DFT results

clean amorphous Al$_2$O$_3$ surface, reaction Al* + ZrCl4(g) → [1 Zr in Al's place, with 1 Cl adsorbed]* + AlCl3(g) at a top Al atom (originally bonded to 3 O), 1.11 nm² cell by ωB97M-V//r2SCAN+rVV10 (remark: not checked against measurements; one patch of a glass that a learned potential made) -> energy of reaction for the conversion -0.16 eV